First-principles data

At the MS-B86bl level, MgSnSbAs (Cc) shows a hole eff. mass (directional harmonic avg.) of 0.123 m₀.